| Compound | Symmetry | System | Functional | Result |
|---|---|---|---|---|
| (110)-oriented Al₃LaNi₂ surface | Cmcm | top layer Al, then Al | r2SCAN meta-GGA | E_vac − E_F 3.79 eV |
| (001)-oriented CaPtSb surface | Pnma | top layer Ca, then PtSb | r2SCAN meta-GGA | direction-averaged surface stress (tensile positive) 0.7 N/m |